Computed values

Calculations on a Ga atom (bonded to 4 O at 1.83 to 1.90 Å) (the lower in coupling of 2 such) in reduced-density amorphous InGaZnO<sub>4</sub> (ρ = 5.53 g cm⁻³) (non-defective cell, melt-quench realization 5) with HSE06 on r2SCAN geometries (remark: such values missed their lab check; a learned potential made the glass) yield a C_Q (e²qQ/h) of ⁷¹Ga of -16.2 MHz.
Calculations on a Ga atom (bonded to 4 O; 3.05 Å from the defect) at interstitial H (charge -1; as a hydroxyl; nearest metals Ga at 2.4 Å, In at 2.7 Å, In at 2.8 Å, Ga at 3.1 Å and Zn at 3.4 Å) in amorphous In-Ga-Zn oxide (In:Ga:Zn = 1:3:2) with LAK on r2SCAN geometries (remark: such values missed their lab check; a learned potential made the glass; metals trap two of the electrons, and in HSE06 such forms are almost never as stable as charge +1) yield a C_Q (e²qQ/h) of ⁷¹Ga of 10.9 MHz.